Formula, Space group, System, Method, Theoretical VBM–CBM gap [eV]
PdNiGeSi, P4mm, -1.6% biaxial strain in the (100) plane, PBE, 0.00